Computed values

SrCa7Mn8O21 (strontium calcium manganese oxide) [P1] by r2SCAN+U → volume 11.8 Å³ per atom
Cs3RbMg2Pb2 intermetallic [Pm] by r2SCAN shifted to the HSE06 gap+SOC → principal refractive index at 589 nm (52° from a) 2.73, refractive index along the b axis at 589 nm 2.94, 589 nm refractive index for polarization 36° off the c-axis 2.34